First-principles data

PBE0-D3(BJ) on r2SCAN+rVV10 geometries predicts that the reaction Si-N + HF → Si-F + H-N of one molecule with one Si-N bond in hydrogenated amorphous silicon carbonitride (SiCN:H) with 39% H (modelled as Si36N22C28H54) (at one 1.77 Å bond picked for a low transition state, with the attacked Si bonded to 1 H and 3 N, and the leaving N to 1 H and 2 Si at angles of 114° and 126° to the bond) (remark: not checked against measurements; the glass is a bond-switching model) has a pre-reaction complex (PRC) formation energy from the free gas molecule and the empty glass host of -0.67 eV.